First-principles data

AuSn$_{2}$In [#139] was studied in AM05, where its formation enthalpy equals 0.00 eV atom⁻¹.
OsSi$_{4}$P$_{4}$ [#1] was studied in r²SCAN, where its formation enthalpy equals -0.38 eV atom⁻¹.
YRuPO [P4/nmm] was studied in r²SCAN, where its formation enthalpy equals -2.25 eV atom⁻¹.
Within GGA-PBEsol, Ba$_{3}$CoN$_{2}$O [#123] is found to have a formation enthalpy of -1.08 eV atom⁻¹.
Within GGA-PBEsol, Mg$_{2}$ScZn [#216] is found to have a formation enthalpy of -0.14 eV atom⁻¹.
Within DFT-LDA, barium yttrium oxide [#227] is found to have a formation enthalpy of -3.62 eV atom⁻¹.
VSi5C6 [P3m1] was studied in HSE, where its formation enthalpy equals -0.19 eV atom⁻¹.
Rh$_{2}$InSn$_{3}$ [#42] was studied in MACE-MPA-0 (machine-learned potential), where its formation enthalpy equals -0.40 eV atom⁻¹.
Within HSE, NiAs-type titanium monosulfide is found to have a formation enthalpy of -1.55 eV atom⁻¹. Experiment gives it a formation enthalpy of -271.96 kJ/mol (NiAs type, 298 K).
LaSc$_{2}$LuO$_{6}$ [#156] was studied in MACE-MPA-0 (machine-learned potential), where its formation enthalpy equals -3.56 eV atom⁻¹.
Within GGA-PBEsol, Ca$_{3}$W$_{2}$O$_{9}$ [#166] is found to have a formation enthalpy of -2.68 eV atom⁻¹.
La$_{2}$AlSbTe$_{6}$ [#8] was studied in r2SCAN+D3(BJ)-ATM, where its formation enthalpy equals -0.96 eV atom⁻¹.
CaLaCuGa [#216] was studied in r²SCAN, where its formation enthalpy equals -0.35 eV atom⁻¹.
L12 VRh$_{3}$ was studied in PET-OMat-S (machine-learned potential), where its formation enthalpy equals -0.38 eV atom⁻¹.
CsGeO$_{6}$I [#149] was studied in HSE, where its formation enthalpy equals -1.10 eV atom⁻¹.
CaGa$_{2}$SiN$_{4}$ [#121] was studied in SevenNet-l3i5 (machine-learned potential), where its formation enthalpy equals -0.80 eV atom⁻¹.
Within vdW-DF-C09, Ag$_{2}$FeSnS$_{4}$ [#42] (remark: doubtful: it includes the strain energy of another functional's geometry) is found to have a formation enthalpy of -0.33 eV atom⁻¹. In experiments on Ag2FeSnS4 (phase not stated), the formation enthalpy is -345.3 kJ/mol (298 K, EMF).
Within GGA-PBEsol, VMnAl$_{2}$ [#216] is found to have a formation enthalpy of -0.26 eV atom⁻¹.
calcium metaniobate [#12] was studied in DFT-LDA, where its formation enthalpy equals -3.11 eV atom⁻¹. In experiments on CaNb2O6 (Pbcn), the formation enthalpy is -2675.2 kJ/mol, or -3.0807 eV/atom (298 K).
Within r²SCAN, PtBiTe [#31] is found to have a formation enthalpy of -0.36 eV atom⁻¹.
MgGeS2 [R-3m] was studied in PET-OMat-S (machine-learned potential), where its formation enthalpy equals -0.78 eV atom⁻¹.
Within PET-OMat-S (machine-learned potential), Na$_{3}$AuC$_{4}$N$_{4}$ [#161] is found to have a formation enthalpy of -0.13 eV atom⁻¹.
Within WC, SrInN [#129] (remark: doubtful: it includes the strain energy of another functional's geometry) is found to have a formation enthalpy of -0.55 eV atom⁻¹.
ordered LiMg$_{0.5}$Zn$_{0.5}$As [#115] (superlattice, 1/1 stacking) was studied in MS-PBEl, where its formation enthalpy equals -0.63 eV atom⁻¹.
Within vdW-DF2, ordered Ba$_{0.5}$Sr$_{0.5}$AgP [#164] is found to have a formation enthalpy of -0.82 eV atom⁻¹.
Within DFT-LDA, LaSc$_{3}$ [#65] (remark: doubtful: it includes the strain energy of another functional's geometry) is found to have a formation enthalpy of 0.06 eV atom⁻¹.
LaNi5Al2 [I4/mmm] was studied in optB88-vdW (remark: doubtful: it includes the strain energy of another functional's geometry), where its formation enthalpy equals -0.40 eV atom⁻¹.
Within HSE06+D3(BJ), HfTi$_{2}$S$_{4}$Se$_{2}$ [#164] is found to have a formation enthalpy of -1.57 eV atom⁻¹.
LuInTe$_{2}$ [#160] was studied in PET-OMAD-S (machine-learned potential), where its formation enthalpy equals -0.75 eV atom⁻¹.
BaCdGa$_{2}$Al [#119] was studied in MS2 (remark: doubtful: it includes the strain energy of another functional's geometry), where its formation enthalpy equals -0.39 eV atom⁻¹.
Within PET-OMAD-S (machine-learned potential), HfPd$_{2}$Cu [#123] is found to have a formation enthalpy of -0.56 eV atom⁻¹.
Within WC, TcAgF6 [R-3] is found to have a formation enthalpy of -1.93 eV atom⁻¹.